Simulation summary

* bare non-crystalline InGaZnO₄, surface Ga atom (bonded to 4 O, and to O of the adsorbate; 1.9 Å below the adsorbate-free surface's top heavy atom) beside intact adsorbed Si(OEt)4, coverage 0.86 per nm²: PBEsol ΔSCF on r2SCAN+rVV10 geometries (remark: its lab check passed, but had no case like this; one small patch, and a learned potential made the glass; at best metastable, as a reacted form is lower) XPS chemical shift of Ga 2p3/2 from the substrate component 0.25 eV